Calculated properties

- Pt4SnGe3Te4 (space group R3, no. 146): r2SCAN+rVV10 volume 21 Å³/atom